First-principles data

SevenNet-0 (machine-learned potential) run on CaNiSb2 (P4/nmm), (100) surface, 6.5 Å film finished: γ_surf = 0.5 J/m2
PET-OMat-S (machine-learned potential) run on (11-20) In3Ga2As2Sb3 surface (R3m, no. 160), 6.6 Å thick film finished: γ_surf = 0.4 J/m2